Simulation summary

crystal  symmetry  system  theory  remark  result
amorphous In-Zn-O with In:Zn = 1:1  -  Zn atom (neighbours O at 2.01, 2.03 and 2.07 Å; H at 1.73 Å; nearest metal Zn at 3.06 Å; 1.73 Å from the defect) at an O vacancy holding one H (charge -1; as H on metal; the missing O was bonded to 1 In and 2 Zn; nearest metals Zn at 1.7 Å, In at 1.9 Å, Zn at 2.0 Å, Zn at 3.1 Å and Zn at 3.4 Å)  r2SCAN ΔSCF  not checked against measurements; a learned potential made the glass; it may ionize in a larger cell; metals trap two of the electrons, and in HSE06 such forms are almost never as stable as charge +1; without the cell's charged background, about 0.2 eV higher per unit of positive charge  Zn 2p XPS binding energy shift vs. the mean over Zn atoms in the defect-free film 0.24 eV
baddeleyite-type hafnium oxide  -  Ca$_{\mathrm{Hf}}$-N$_{\mathrm{O}}$, lowest-energy configuration for each charge state  DD-r2SCAN  not checked against measurements  relaxation volume of the defect with charge +1, electron chemical potential at the VBM 10.6 Å^3; relaxation volume for q = +1, E$_F$ at the CBM 11.9 Å^3
β-Si3N4  P63/m  C on Si's site next to Ti on Si's site, net spin 1 μB at charge +1 and 0 μB at charge 0, in a metastable form at charge +1  DD-r2SCAN  from an extrapolated curve; such values missed their lab check  Franck–Condon energy E$_{FC}$ in final charge state +1, from the ground-state geometry of initial charge state 0 0.79 eV; Huang–Rhys factor on the q = +1 potential energy surface, starting from the q = 0 structure 12
amorphous Ga2O3  -  Ga atom (bonded to 6 O; 3.44 Å from the defect) at an O vacancy holding two H (charge 0; as two H on metals; the missing O was bonded to 3 Ga; nearest metals Ga at 1.8 Å, Ga at 1.9 Å, Ga at 2.0 Å, Ga at 2.8 Å and Ga at 3.2 Å)  HSE06 on r2SCAN geometries  such values missed their lab check; a learned potential made the glass  ⁷¹Ga QCC (C_Q) 15.8 MHz
Hf-doped GaAs (F-43m, 6.25% of Ga sites substituted, 1.4×10²¹ cm⁻³)  -  neutral dopants in a periodic supercell, undoped r2SCAN lattice parameters, without SOC  DFT-r2SCAN  not checked against measurements  conduction band energy at the L point with respect to the CBM in the pristine host 0.411 eV; conduction valley shift (E$_L$ − E$_c$)_doped − (E$_L$ − E$_c$)_undoped -0.085 eV
α-quartz silica  -  Zr$_{\mathrm{Si}}$-F$_{\mathrm{i}}$, charge 0, spin 1/2, about C1 symmetry, nucleus: O with 2 Si at 1.61 Å, 2.42 Å from the atom with the most spin  DFT-HSE06  -  l = 1 component of the spin population in the atom's PAW sphere 0.039 electrons
w-aluminum nitride  -  Li$_{\mathrm{Al}}$-Li$_{\mathrm{Al}}$, charge -1, spin 1/2, about C1 symmetry, nucleus: Al with 4 N at 1.86 to 1.95 Å, 1.95 Å from the atom with the most spin  PBEsol on HSE06 geometries  the ground state is unsure  ²⁷Al C$_Q$ 7.74 MHz; spin density integrated over the atom's Voronoi cell 0.007 electrons
ordered Hf$_{0.5}$Zr$_{0.5}$O$_2$  Pc  S$_{\mathrm{O}}$ defect, O site, 2 Hf + 2 Zr neighbours at a mean 2.19 Å, net moment 0 μB at charge +6 and 1 μB at charge +5  HSE06 + one-dimensional multiphonon theory  it has rearranged away from the named sites; one charge is never the lowest (negative U); an unsure charge correction; the carrier changes its orbital on the way; a lower structure may be missing; the host also self-traps holes; the repulsion is overstated; such values missed their lab check badly, and real capture can be far faster  direct MPE hole capture cross section at room temperature (initial charge +5) 1.2e-24 cm²; direct MPE hole capture cross section at 450 K (initial charge +5) 1.9e-23 cm²; direct multiphonon hole capture coefficient at room temperature for the defect in charge state +5 9e-18 cm³/s
Pca2₁ ZrO$_2$ with 6.25% Sn on the cation sites  -  uniform switching through the tetragonal structure, (111) film, ε$_{biax}$ = -2%, one quasirandom Zr$_{30}$Sn$_2$O$_{64}$ cell  DFT-PBEsol  not checked against measurements  total energy change on polarization reversal with the dopant configuration frozen -3.1 meV per formula unit; ½ΔP on switching, c-axis component 57.0 μC cm⁻²
SiC  F-43m  Al on Si's site at the C core of the 90° Shockley partial, Burgers vector 1/6⟨112⟩, line along ⟨110⟩, glide plane (111), core structure: glide set, with the double-period reconstruction, one defect per 12.3 Å of line  DFT-r2SCAN  -  nearest-neighbour distance of Al in the bulk, charge state -1 1.97 Å; Löwdin charge of Al in the bulk, charge state -1 0.82 e
amorphous Ga-Zn oxide (Ga:Zn = 1:1)  -  O atom (bonded to 2 Ga and 2 Zn; 3.47 Å from the defect) at an O vacancy holding two H (charge 0; as two H on metals; the missing O was bonded to 2 Ga and 1 Zn; nearest metals Ga at 1.8 Å, Ga at 1.9 Å, Zn at 2.4 Å, Zn at 2.6 Å and Ga at 3.4 Å)  LAK on r2SCAN geometries  such values missed their lab check; a learned potential made the glass; includes a lasting rearrangement of the glass; the sign means little, as η is near 1  C_Q(¹⁷O) -2.80 MHz
reaction Ir(EtCp)(chd)* → Ir(EtCp)* + chd* on Ir(111) precovered with 7.4 O per nm²  -  1.61 nm² cell, chd: 1,3-cyclohexadiene  optB88-vdW//rev-vdW-DF2  the same calculation in rev-vdW-DF2 missed its lab check on clean surfaces' barriers; any barrier to entering the layer is left out; DFT didn't follow the whole path  transition-state energy relative to the gas-phase reactant -0.30 eV